| compound | symmetry | case | method | remark | result |
|---|---|---|---|---|---|
| zinc-blende ZnSe | F-43m | +1.5% biaxial strain in the (001) plane | MACE-MPA-0 (machine-learned potential) | - | frequency of the lowest Γ-point optical mode (negative values denote imaginary frequencies) 184.8 1/cm |
| W2Mo2Se3Te5 | P3m1, No. 156 | - | rev-vdW-DF2 | - | length of lattice vector a 3.447 angstrom; unit-cell parameter c 27.36 angstrom; ρ 8.460 g/cc; mean distance to the closest neighbouring atom 2.659 angstrom; minimum distance from W to its nearest neighbors 2.723 angstrom; maximum first-shell W–neighbour separation r_max 2.724 angstrom |
| HfPtSeSTe2 | - | freestanding sheet, in the HfZrSeSTe2 lattice | PBEsol | - | DOS within ~0.2 eV of EF 0.269 states/eV per atom |
| InGa2AlO6 | R3, No. 146 | biaxial ε∥ = -2.4%, (0001) plane | SevenNet-0 (machine-learned potential) | - | elastic strain energy 15.21 meV per atom; average of the two in-plane principal stresses (tension taken as positive) -9.928 GPa |
| Sn3GeSi8 | Cm | +2% uniaxial strain along [010] | PET-OMAD-S (machine-learned potential) | - | elastic strain energy 2.722 meV per atom; applied uniaxial stress (σ > 0 for tension) 1.855 GPa |
| Sr4CuNiO6 | Cmcm, No. 63 | - | r2SCAN | - | maximum local spin moment 0.850 μ_B |
| Li3PS4 | I-42m | - | r2SCAN | without LO-TO splitting | highest optical phonon frequency at Γ 535 1/cm |
| TiWS3Se | P3m1 | - | rev-vdW-DF2 | - | ρ 5.902 g/cc; mean distance to the closest neighbouring atom 2.443 angstrom; length of lattice vector a 3.272 angstrom; unit-cell parameter c 24.70 angstrom; average nearest-neighbor distance at the 6-coordinate W site 2.463 angstrom |